Relaxed structures from a DFT study of interstitial Li at the P core of the perfect 60° dislocation in InP (F-43m)

They can include metastable forms and reference structures, such as a clean host or a free molecule. Learned potentials proposed many of the starting structures, and made any amorphous part.

The host after the guest has left (288 In and 288 P atoms), relaxed in r2SCAN:
576
Lattice="19.6787 -20.5315 -0.9592 23.5939 20.5315 0.4259 0 0 16.707" pbc="T T T"
P 23.943 -3.859 -0.059
In 19.059 -2.989 -0.064
In 26.353 -3.001 -0.055
P 16.714 -3.89 0.039
P 21.721 -7.268 0.122
P 29.098 -7.196 0.136
In 24.126 -6.42 0.09
P 31.583 -3.577 0.088
P 21.525 -17.545 0.192
In 23.983 -16.667 0.183
P 24.146 -14.1 0.21
In 26.589 -13.261 0.221
P 26.65 -10.675 0.186
In 21.787 -9.828 0.194
In 29.085 -9.809 0.217
In 16.915 -6.43 0.202
In 31.525 -6.234 0.188
P 11.457 -0.655 0.236
In 16.819 -16.695 0.258
P 16.962 -14.142 0.329
In 19.355 -13.252 0.251
P 19.388 -10.696 0.254
In 14.634 -9.862 0.388
P 14.56 -7.332 0.399
In 34.21 -2.903 0.4
P 12.254 -10.726 0.523
In 12.075 -3.11 0.459
In 9.835 -6.634 0.628
P 42.145 -0.48 0.563
In 37.481 0.425 0.604
P 7.418 -7.344 0.75
P 35.011 -0.428 0.685
P 9.812 -4.146 0.79
P 38.012 2.945 0.759
In 5.359 -2.946 0.914
In 33.459 4.054 0.932
In 35.869 7.291 0.878
P 33.452 6.559 0.991
P 6.055 -0.461 1.107
In 8.587 0.377 1.099
In 1.325 0.454 1.074
P 31.101 3.172 1.059
In 31.026 10.671 1.093
P 9.225 2.891 1.175
In 28.67 7.341 1.165
P 28.628 9.864 1.195
In 11.806 3.603 1.294
In 26.457 3.866 1.349
P 11.782 6.249 1.26
P 26.321 6.411 1.295
In 14.197 7.202 1.321
P 14.216 9.818 1.254
P 21.494 9.801 1.334
In 16.653 10.662 1.319
In 23.892 10.68 1.297
P 16.732 13.246 1.32
P 23.958 13.237 1.333
In 26.352 14.139 1.283
P 19.126 6.38 1.379
In 21.529 7.24 1.363
In 19.178 14.081 1.357
P 19.404 16.643 1.423
P 26.547 16.689 1.377
In 21.862 17.533 1.422
P 14.947 -0.557 1.528
P 16.87 2.948 1.451
P 24.117 2.947 1.464
In 19.277 3.816 1.472
In 17.289 0.399 1.65
P 22.173 -0.475 1.728
P 29.329 -0.431 1.71
In 24.535 0.415 1.71
P 20.288 -3.861 2.046
In 22.67 -3.002 2.003
In 31.432 0.846 2.009
P 27.688 -3.814 2.069
In 15.511 -3.024 2.117
In 30.128 -2.905 2.115
P 25.383 -7.255 2.19
In 20.495 -6.413 2.204
In 27.805 -6.391 2.208
P 17.948 -17.589 2.334
In 20.366 -16.672 2.287
P 20.534 -14.114 2.333
In 22.95 -13.244 2.301
P 23.001 -10.678 2.282
P 30.285 -10.734 2.317
In 18.198 -9.833 2.346
In 25.421 -9.829 2.269
P 18.116 -7.285 2.292
P 32.736 -7.172 2.3
In 15.816 -13.246 2.426
In 35.208 -6.4 2.446
P 15.816 -10.708 2.466
In 13.372 -6.493 2.503
P 13.23 -3.973 2.53
P 35.395 -3.822 2.497
In 11.06 -9.922 2.628
In 37.913 -3.005 2.556
P 11.025 -7.416 2.699
P 38.571 -0.5 2.685
In 41.025 0.416 2.66
In 34.057 0.669 2.813
In 6.293 -6.455 2.857
In 8.779 -3.188 2.902
In 36.96 3.91 2.86
P 6.377 -3.921 2.981
P 34.568 3.151 2.997
P 37.023 6.436 2.953
In 32.269 7.364 3.095
P 9.539 -0.746 3.212
P 2.44 -0.441 3.161
In 4.905 0.454 3.178
P 5.485 2.982 3.227
In 29.926 4.036 3.161
P 29.879 6.544 3.24
P 32.228 9.875 3.166
In 7.995 3.791 3.257
P 8.111 6.376 3.269
In 10.576 7.176 3.335
In 13.011 10.735 3.328
In 27.454 10.714 3.296
P 13.148 2.829 3.404
P 27.655 2.999 3.443
P 15.459 6.359 3.424
In 25.123 7.269 3.387
P 17.868 9.799 3.413
P 25.076 9.818 3.378
In 20.289 10.654 3.423
P 20.368 13.219 3.442
P 27.488 13.251 3.358
In 22.785 14.099 3.429
In 13.57 0.247 3.492
In 15.563 3.772 3.508
In 22.905 3.83 3.54
P 22.744 6.384 3.454
In 17.882 7.223 3.458
P 23.009 16.655 3.503
In 25.429 17.576 3.474
P 20.526 2.956 3.579
P 18.557 -0.467 3.778
P 25.77 -0.482 3.833
In 20.928 0.413 3.783
In 28.087 0.489 3.76
P 23.942 -3.858 4.116
In 19.058 -2.987 4.117
In 26.352 -3 4.12
P 16.716 -3.89 4.227
P 21.721 -7.268 4.297
P 29.098 -7.201 4.313
In 24.126 -6.419 4.266
P 31.582 -3.579 4.265
P 21.525 -17.547 4.37
In 16.821 -16.7 4.431
In 23.983 -16.671 4.36
P 24.147 -14.103 4.388
In 19.356 -13.254 4.427
In 26.593 -13.271 4.398
P 19.389 -10.697 4.428
P 26.651 -10.683 4.363
In 21.788 -9.829 4.369
In 29.086 -9.816 4.392
In 16.913 -6.429 4.382
In 31.524 -6.236 4.365
P 11.401 -0.647 4.4
P 16.964 -14.148 4.496
In 14.631 -9.854 4.566
P 14.556 -7.324 4.583
In 12.065 -3.095 4.646
In 34.208 -2.903 4.578
P 12.252 -10.72 4.704
P 42.142 -0.482 4.743
In 9.833 -6.632 4.806
In 37.48 0.423 4.781
P 7.417 -7.345 4.928
P 35.005 -0.427 4.862
P 38.013 2.942 4.934
P 9.805 -4.146 4.959
In 5.351 -2.95 5.084
In 33.46 4.055 5.108
In 35.869 7.296 5.057
In 8.52 0.374 5.237
P 31.103 3.172 5.236
P 33.452 6.56 5.168
P 6.004 -0.459 5.272
In 1.319 0.454 5.257
P 9.212 2.881 5.343
In 28.669 7.341 5.341
In 31.025 10.672 5.271
P 11.78 6.238 5.435
P 14.214 9.814 5.43
P 28.627 9.864 5.372
In 11.796 3.586 5.465
In 26.456 3.867 5.526
P 26.321 6.411 5.471
In 14.193 7.197 5.495
In 21.527 7.239 5.539
P 21.493 9.8 5.51
In 16.65 10.66 5.495
In 23.891 10.679 5.473
P 16.73 13.244 5.496
P 23.955 13.235 5.51
In 19.176 14.079 5.533
In 26.349 14.137 5.459
P 16.865 2.945 5.627
P 24.116 2.948 5.641
In 19.271 3.813 5.648
P 19.123 6.378 5.555
P 19.402 16.642 5.599
P 26.539 16.685 5.551
In 21.86 17.532 5.599
P 14.927 -0.557 5.697
In 17.271 0.393 5.822
P 22.173 -0.474 5.905
P 29.33 -0.43 5.887
In 24.535 0.416 5.887
P 20.291 -3.861 6.222
P 27.687 -3.814 6.244
In 22.672 -3.001 6.18
In 31.431 0.85 6.198
In 15.489 -3.02 6.294
In 30.127 -2.905 6.291
In 25.421 -9.831 6.444
P 25.382 -7.256 6.366
In 20.497 -6.413 6.379
In 27.804 -6.392 6.383
P 17.947 -17.587 6.512
In 20.367 -16.674 6.466
P 20.533 -14.115 6.51
In 22.95 -13.246 6.478
P 23 -10.679 6.459
P 30.285 -10.739 6.493
In 18.201 -9.833 6.521
P 18.12 -7.286 6.468
P 32.736 -7.174 6.477
In 15.82 -13.262 6.594
P 15.826 -10.727 6.626
In 35.208 -6.402 6.622
In 13.363 -6.464 6.681
P 13.204 -3.945 6.736
P 35.397 -3.823 6.673
In 37.915 -3.006 6.734
In 11.06 -9.909 6.81
In 41.028 0.416 6.841
P 11.02 -7.401 6.885
P 38.574 -0.5 6.861
In 6.29 -6.454 7.034
In 34.058 0.67 6.994
In 36.961 3.907 7.035
In 8.773 -3.183 7.068
P 37.024 6.432 7.127
P 6.372 -3.922 7.153
P 34.568 3.15 7.173
P 9.477 -0.728 7.335
P 2.436 -0.443 7.344
In 29.926 4.039 7.336
In 32.27 7.366 7.272
P 32.23 9.877 7.343
In 4.902 0.451 7.367
P 5.483 2.978 7.406
In 7.996 3.773 7.433
P 8.113 6.362 7.449
P 29.879 6.547 7.416
In 10.576 7.17 7.509
In 13.01 10.732 7.504
In 27.452 10.713 7.473
P 27.486 13.249 7.535
P 13.148 2.828 7.582
P 27.656 3 7.62
P 15.459 6.362 7.6
P 22.743 6.383 7.63
In 17.882 7.224 7.633
In 25.122 7.268 7.564
P 17.868 9.8 7.589
P 25.075 9.817 7.555
In 20.288 10.654 7.599
P 20.366 13.219 7.619
In 22.782 14.098 7.605
In 25.423 17.576 7.649
In 13.58 0.242 7.692
In 15.56 3.775 7.683
In 22.903 3.829 7.717
P 23.005 16.654 7.68
P 20.524 2.955 7.755
P 18.554 -0.467 7.949
In 28.085 0.488 7.936
P 25.769 -0.483 8.009
In 20.925 0.413 7.958
P 23.942 -3.859 8.293
In 19.057 -2.986 8.288
In 26.352 -3.001 8.297
In 24.125 -6.42 8.442
P 16.715 -3.885 8.396
P 31.583 -3.579 8.441
P 21.526 -17.548 8.55
In 23.984 -16.673 8.539
P 26.651 -10.684 8.539
In 21.786 -9.828 8.546
P 21.72 -7.267 8.474
P 29.098 -7.201 8.488
In 31.524 -6.236 8.541
P 11.349 -0.625 8.499
In 16.82 -16.697 8.61
P 24.147 -14.104 8.566
In 19.355 -13.253 8.604
In 26.593 -13.273 8.571
P 19.388 -10.697 8.606
In 29.085 -9.815 8.566
In 16.915 -6.426 8.556
P 16.962 -14.144 8.677
In 14.642 -9.892 8.723
P 14.577 -7.372 8.715
In 34.211 -2.904 8.754
P 12.254 -10.73 8.875
In 12.047 -3.051 8.895
P 42.147 -0.48 8.925
In 9.835 -6.602 8.993
P 35.012 -0.429 9.038
In 37.483 0.423 8.957
P 7.422 -7.339 9.105
P 38.013 2.943 9.111
P 9.782 -4.11 9.155
In 35.867 7.287 9.23
In 5.342 -2.948 9.254
In 33.458 4.052 9.284
P 33.45 6.556 9.343
In 8.562 0.331 9.445
In 1.329 0.451 9.445
P 31.1 3.17 9.411
In 31.027 10.677 9.447
P 6.02 -0.467 9.45
P 9.211 2.858 9.526
In 28.67 7.342 9.518
P 28.629 9.866 9.549
In 11.783 3.583 9.631
P 11.78 6.236 9.613
P 26.321 6.411 9.648
P 14.214 9.813 9.607
In 23.889 10.678 9.649
In 26.346 14.136 9.634
In 26.456 3.867 9.702
P 19.123 6.378 9.731
In 14.194 7.197 9.671
In 21.526 7.238 9.716
P 21.491 9.799 9.686
In 16.651 10.66 9.672
P 16.731 13.244 9.674
P 23.952 13.234 9.686
In 19.178 14.08 9.711
P 26.533 16.684 9.726
P 16.863 2.941 9.8
P 24.116 2.948 9.816
In 19.268 3.812 9.824
P 19.405 16.643 9.778
In 21.864 17.533 9.78
P 14.915 -0.532 9.929
In 17.269 0.383 9.995
P 22.172 -0.474 10.08
P 29.327 -0.432 10.063
In 24.535 0.415 10.063
P 20.289 -3.86 10.398
P 27.687 -3.815 10.421
In 22.67 -3.001 10.356
In 31.431 0.844 10.36
P 25.382 -7.256 10.541
In 15.496 -3.01 10.465
In 30.127 -2.906 10.467
In 20.365 -16.672 10.643
P 23 -10.678 10.635
In 25.421 -9.83 10.619
P 18.116 -7.286 10.644
In 20.495 -6.411 10.556
In 27.804 -6.393 10.559
P 17.946 -17.585 10.69
P 20.532 -14.113 10.687
In 22.949 -13.244 10.653
P 30.284 -10.732 10.668
In 18.197 -9.833 10.698
P 32.736 -7.172 10.653
In 15.818 -13.254 10.777
P 15.819 -10.718 10.814
In 13.409 -6.579 10.827
In 35.209 -6.4 10.799
P 13.274 -4.087 10.857
P 35.396 -3.821 10.851
In 37.914 -3.005 10.911
In 11.054 -9.927 10.978
P 11.03 -7.422 11.049
P 38.571 -0.499 11.041
In 41.025 0.418 11.019
In 6.281 -6.467 11.209
In 34.056 0.668 11.164
In 36.96 3.907 11.212
P 6.329 -3.934 11.334
In 8.717 -3.19 11.263
P 34.567 3.148 11.349
P 37.023 6.432 11.303
In 32.267 7.358 11.448
P 2.463 -0.442 11.529
In 29.925 4.033 11.513
P 32.224 9.868 11.518
P 11.585 -1.139 11.597
P 9.465 -0.744 11.595
In 4.939 0.447 11.552
P 5.49 2.98 11.587
In 8.001 3.777 11.605
P 8.113 6.365 11.625
P 29.876 6.541 11.593
In 27.449 10.709 11.649
In 10.573 7.18 11.679
In 25.121 7.266 11.74
P 25.072 9.815 11.731
In 13.011 10.735 11.679
P 27.477 13.245 11.711
P 13.131 2.875 11.786
P 27.654 2.998 11.796
P 15.461 6.363 11.777
P 22.743 6.383 11.807
In 17.885 7.225 11.81
P 17.869 9.801 11.766
In 20.29 10.655 11.776
P 20.37 13.22 11.796
In 22.787 14.1 11.784
In 25.437 17.577 11.832
P 20.525 2.955 11.93
In 15.576 3.779 11.861
In 22.904 3.828 11.892
P 23.015 16.657 11.86
In 13.59 0.345 11.955
P 18.558 -0.469 12.127
In 20.928 0.413 12.135
In 28.086 0.487 12.113
P 25.769 -0.483 12.186
P 23.942 -3.859 12.469
In 19.064 -2.986 12.471
In 26.352 -3.001 12.473
In 24.125 -6.42 12.618
P 16.723 -3.889 12.568
P 31.582 -3.579 12.618
P 21.526 -17.545 12.725
In 23.984 -16.669 12.715
P 24.146 -14.101 12.741
In 26.592 -13.268 12.747
P 26.651 -10.681 12.715
In 21.786 -9.828 12.722
In 29.084 -9.812 12.743
P 21.72 -7.267 12.65
P 29.098 -7.199 12.665
In 16.915 -6.429 12.734
In 31.524 -6.235 12.718
In 16.818 -16.696 12.787
In 19.354 -13.252 12.78
P 19.387 -10.696 12.782
P 16.96 -14.143 12.856
In 14.639 -9.881 12.923
P 14.571 -7.358 12.937
In 34.207 -2.903 12.931
In 12.051 -3.205 12.955
P 12.253 -10.729 13.05
P 42.149 -0.479 13.1
In 37.476 0.425 13.134
In 9.829 -6.649 13.154
P 35.002 -0.426 13.216
P 7.411 -7.355 13.278
P 9.765 -4.161 13.311
P 38.011 2.944 13.288
In 35.868 7.288 13.407
In 5.364 -2.939 13.451
In 33.459 4.051 13.46
P 33.451 6.556 13.52
P 6.1 -0.454 13.637
In 1.329 0.453 13.616
P 31.101 3.169 13.589
In 31.02 10.663 13.623
In 8.639 0.402 13.683
P 9.238 2.916 13.717
In 28.667 7.336 13.695
P 28.622 9.859 13.725
P 11.783 6.28 13.795
P 26.318 6.408 13.825
P 14.218 9.823 13.784
In 16.655 10.665 13.849
In 23.892 10.681 13.827
In 26.353 14.142 13.815
In 11.808 3.657 13.85
In 26.455 3.865 13.88
P 19.125 6.381 13.908
In 14.206 7.21 13.851
In 21.529 7.241 13.893
P 21.494 9.802 13.864
P 16.733 13.248 13.85
P 23.958 13.238 13.864
In 19.18 14.082 13.888
P 26.549 16.693 13.912
P 16.871 2.948 13.981
P 24.115 2.946 13.993
In 19.279 3.816 14.001
P 19.407 16.644 13.954
In 21.866 17.534 13.955
P 14.938 -0.55 14.064
P 29.329 -0.431 14.24
In 17.29 0.399 14.173
In 24.536 0.415 14.241
P 22.174 -0.476 14.257
In 22.674 -3.002 14.535
P 20.293 -3.863 14.578
P 27.687 -3.814 14.598
In 15.504 -3.029 14.631
In 30.127 -2.906 14.645
In 31.429 0.848 14.552
P 25.382 -7.254 14.718
In 20.498 -6.414 14.735
In 27.804 -6.392 14.736
In 20.364 -16.67 14.818
In 22.948 -13.242 14.83
P 22.999 -10.677 14.812
P 30.284 -10.724 14.849
In 25.42 -9.829 14.796
P 18.119 -7.287 14.822
P 32.737 -7.17 14.83
P 17.945 -17.584 14.866
P 20.532 -14.112 14.863
In 18.199 -9.834 14.876
In 15.818 -13.256 14.958
P 15.822 -10.72 15.001
In 13.371 -6.502 15.026
In 35.21 -6.399 14.976
P 13.223 -3.977 15.046
P 35.397 -3.821 15.026
In 37.914 -3.004 15.086
In 11.06 -9.926 15.156
P 11.023 -7.418 15.227
P 38.57 -0.498 15.214
In 41.023 0.419 15.191
In 34.057 0.671 15.349
In 6.295 -6.454 15.385
In 8.786 -3.197 15.438
In 36.96 3.908 15.39
P 6.38 -3.918 15.517
P 34.567 3.151 15.528
P 37.023 6.433 15.482
In 32.269 7.361 15.625
P 2.468 -0.44 15.695
In 4.946 0.45 15.715
In 29.926 4.037 15.69
P 32.228 9.872 15.695
P 9.586 -0.759 15.766
P 5.492 2.984 15.761
In 7.997 3.8 15.798
P 8.112 6.382 15.804
P 29.878 6.544 15.77
In 27.453 10.714 15.827
P 13.156 2.84 15.942
In 10.573 7.192 15.873
In 25.123 7.269 15.917
P 17.871 9.802 15.943
P 25.076 9.818 15.909
In 13.013 10.738 15.859
P 27.489 13.252 15.889
P 27.656 2.999 15.973
In 15.572 3.78 16.039
P 15.464 6.366 15.956
P 22.744 6.384 15.984
In 17.887 7.226 15.988
In 20.291 10.656 15.953
P 20.37 13.221 15.973
In 22.787 14.101 15.96
P 23.013 16.657 16.035
In 25.434 17.58 16.009
In 13.619 0.264 16.055
P 20.527 2.955 16.109
In 22.906 3.829 16.07
P 18.556 -0.469 16.306
In 20.929 0.412 16.311
In 28.085 0.487 16.291
P 25.769 -0.483 16.364
